vdW-DF3-opt1 predicts that HfSc$_{3}$Zn$_{4}$ (P4/mmm) has a formation energy of -0.4 eV/atom.